Calculated properties

titanium orthosilicate (No. 65) by DFT-PBE => bulk modulus 234 GPa
TiNbCo4Al2 (No. 115) by PET-OMat-S (machine-learned potential) => bulk modulus 176 GPa
ordered Hg0.2Cd0.8S0.8Se0.2 (No. 119) by PET-OMAD-S (machine-learned potential) => bulk modulus 58 GPa
antiperovskite La3PbC by PET-MAD-S 1.6 (machine-learned potential) => bulk modulus 65 GPa